Hg2SiGeSe2 (space group Pc) was studied in PBEsol, where its heat of formation equals -0.05 eV per atom.